Computed values

1. ordered Hf0.5Zr0.5O2 in Pc, No. 7, (010) surface plane, 15.7 Å film: PBE0@PBE ionization potential (IP) 8.90 eV